DFT results

r²SCAN run on ordered Cd0.2Zn0.8O (space group I-4m2) finished: maximum thickness-extensional electromechanical coupling k_t² = 6.0 %, maximum longitudinal piezoelectric strain coefficient = 11.3 pC/N, maximum longitudinal piezoelectric constant e33 = 1.10 C/m², max. clamped-film piezoelectric constant e31,f = 1.21 C/m², highest longitudinal piezoelectric g constant = 102.6 mV m/N, (e31,f²/ε)_max = 15.1 GPa
r²SCAN run on GeO5Sc2 (space group Amm2) finished: maximum thickness-extensional electromechanical coupling k_t² = 5.7 %, maximum longitudinal piezoelectric strain coefficient = 12.5 pC/N, maximum longitudinal piezoelectric constant e33 = 2.02 C/m², max. clamped-film piezoelectric constant e31,f = 2.72 C/m², highest longitudinal piezoelectric g constant = 43.5 mV m/N, (e31,f²/ε)_max = 25.0 GPa
r2SCAN+U, with HSE06's ε∞ run on Cr4MgMnO8 (space group F-43m) finished: maximum thickness-extensional electromechanical coupling k_t² = 0.0 %, highest longitudinal piezoelectric g constant = 2.1 mV m/N, (e31,f²/ε)_max = 0.0 GPa, maximum thickness-shear electromechanical coupling coefficient k² = 0.0 %
r²SCAN run on ScGa3N4 (space group Cm) finished: maximum thickness-extensional electromechanical coupling k_t² = 3.4 %, maximum longitudinal piezoelectric strain coefficient = 5.7 pC/N, maximum longitudinal piezoelectric constant e33 = 1.02 C/m², max. clamped-film piezoelectric constant e31,f = 0.92 C/m², highest longitudinal piezoelectric g constant = 50.4 mV m/N, (e31,f²/ε)_max = 7.8 GPa
r²SCAN run on zinc-blende magnesium selenide finished: maximum thickness-extensional electromechanical coupling k_t² = 1.3 %, maximum longitudinal piezoelectric strain coefficient = 4.8 pC/N, maximum longitudinal piezoelectric constant e33 = 0.25 C/m², max. clamped-film piezoelectric constant e31,f = 0.22 C/m², highest longitudinal piezoelectric g constant = 79.5 mV m/N, (e31,f²/ε)_max = 0.8 GPa
r2SCAN+rVV10 run on ordered Mg0.5Zn0.5S (space group Pna21) finished: maximum thickness-extensional electromechanical coupling k_t² = 2.4 %, maximum longitudinal piezoelectric strain coefficient = 6.5 pC/N, maximum longitudinal piezoelectric constant e33 = 0.44 C/m², max. clamped-film piezoelectric constant e31,f = 0.42 C/m², highest longitudinal piezoelectric g constant = 90.7 mV m/N, (e31,f²/ε)_max = 2.6 GPa
r2SCAN+U, with HSE06's ε∞ run on Cr4FeMgO8 (space group F-43m) finished: maximum thickness-extensional electromechanical coupling k_t² = 0.1 %, highest longitudinal piezoelectric g constant = 10.6 mV m/N, (e31,f²/ε)_max = 0.9 GPa, maximum thickness-shear electromechanical coupling coefficient k² = 0.7 %
r2SCAN+rVV10 run on chalcopyrite LiInTe2 (space group I-42d) finished: maximum thickness-extensional electromechanical coupling k_t² = 0.1 %, maximum longitudinal piezoelectric strain coefficient = 2.4 pC/N, maximum longitudinal piezoelectric constant e33 = 0.08 C/m², max. clamped-film piezoelectric constant e31,f = 0.07 C/m², highest longitudinal piezoelectric g constant = 29.4 mV m/N, (e31,f²/ε)_max = 0.1 GPa
r2SCAN, with HSE06's ε∞ run on Na2MnSiO4 (space group Pc) finished: maximum thickness-extensional electromechanical coupling k_t² = 9.5 %, highest longitudinal piezoelectric g constant = 186.7 mV m/N, (e31,f²/ε)_max = 12.7 GPa, maximum thickness-shear electromechanical coupling coefficient k² = 17.7 %
r2SCAN+U, with HSE06's ε∞ run on CrO6SbTi (space group P42nm) finished: maximum thickness-extensional electromechanical coupling k_t² = 0.5 %, highest longitudinal piezoelectric g constant = 11.6 mV m/N, (e31,f²/ε)_max = 2.2 GPa, maximum thickness-shear electromechanical coupling coefficient k² = 1.2 %
r2SCAN+U, with HSE06's ε∞ run on Nb4O12V (space group P1) finished: maximum thickness-extensional electromechanical coupling k_t² = 20.3 %, highest longitudinal piezoelectric g constant = 64.8 mV m/N, (e31,f²/ε)_max = 14.1 GPa, maximum thickness-shear electromechanical coupling coefficient k² = 23.5 %
r2SCAN+U, with HSE06's ε∞ run on Bi2FeGaO6 (space group P1) finished: maximum thickness-extensional electromechanical coupling k_t² = 25.2 %, highest longitudinal piezoelectric g constant = 164.8 mV m/N, (e31,f²/ε)_max = 26.8 GPa, maximum thickness-shear electromechanical coupling coefficient k² = 37.9 %
r²SCAN run on Bi4Cu3La3 (space group I-43d) finished: maximum thickness-extensional electromechanical coupling k_t² = 0.483 %, maximum longitudinal piezoelectric strain coefficient = 4.7 pC/N, maximum longitudinal piezoelectric constant e33 = 0.41 C/m², max. clamped-film piezoelectric constant e31,f = 0.38 C/m², highest longitudinal piezoelectric g constant = 16.7 mV m/N, (e31,f²/ε)_max = 0.5 GPa
r²SCAN run on ordered Mg0.4Cd0.6Se (space group I-4m2) finished: maximum thickness-extensional electromechanical coupling k_t² = 0.8 %, maximum longitudinal piezoelectric strain coefficient = 4.8 pC/N, maximum longitudinal piezoelectric constant e33 = 0.22 C/m², max. clamped-film piezoelectric constant e31,f = 0.21 C/m², highest longitudinal piezoelectric g constant = 62.0 mV m/N, (e31,f²/ε)_max = 0.6 GPa
r²SCAN run on lithium zinc silicate (space group Pmn21) finished: maximum thickness-extensional electromechanical coupling k_t² = 6.1 %, maximum longitudinal piezoelectric strain coefficient = 6.6 pC/N, maximum longitudinal piezoelectric constant e33 = 0.84 C/m², max. clamped-film piezoelectric constant e31,f = 0.75 C/m², highest longitudinal piezoelectric g constant = 96.5 mV m/N, (e31,f²/ε)_max = 8.8 GPa
r²SCAN run on Sr3MoO6 (space group Cmc21) finished: maximum thickness-extensional electromechanical coupling k_t² = 4.1 %, maximum longitudinal piezoelectric strain coefficient = 7.4 pC/N, maximum longitudinal piezoelectric constant e33 = 0.58 C/m², highest longitudinal piezoelectric g constant = 81.4 mV m/N, hydrostatic piezoelectric coefficient dh = 5.1 pC/N, largest shear piezoelectric strain constant = 13.9 pC/N
r²SCAN run on La10Bi8O27 (space group P1) finished: maximum thickness-extensional electromechanical coupling k_t² = 1.44 %, maximum longitudinal piezoelectric strain coefficient = 4.5 pC/N, maximum longitudinal piezoelectric constant e33 = 0.44 C/m², max. clamped-film piezoelectric constant e31,f = 0.15 C/m², highest longitudinal piezoelectric g constant = 31.9 mV m/N, (e31,f²/ε)_max = 0.2 GPa
r2SCAN, with HSE06's ε∞ run on Gd3O12Y5 (space group P1) finished: maximum thickness-extensional electromechanical coupling k_t² = 0.0 %, highest longitudinal piezoelectric g constant = 1.2 mV m/N, (e31,f²/ε)_max = 0.0 GPa, maximum thickness-shear electromechanical coupling coefficient k² = 0.0 %
r²SCAN run on Al2GeS (space group I-42d) finished: maximum thickness-extensional electromechanical coupling k_t² = 0.3 %, maximum longitudinal piezoelectric strain coefficient = 2.2 pC/N, maximum longitudinal piezoelectric constant e33 = 0.22 C/m², max. clamped-film piezoelectric constant e31,f = 0.21 C/m², highest longitudinal piezoelectric g constant = 19.8 mV m/N, (e31,f²/ε)_max = 0.4 GPa
r2SCAN+rVV10 run on Ca3ZnTe4 (space group P-43m) finished: maximum thickness-extensional electromechanical coupling k_t² = 2.2 %, maximum longitudinal piezoelectric strain coefficient = 17.3 pC/N, maximum longitudinal piezoelectric constant e33 = 0.25 C/m², max. clamped-film piezoelectric constant e31,f = 0.29 C/m², highest longitudinal piezoelectric g constant = 243.6 mV m/N, (e31,f²/ε)_max = 1.2 GPa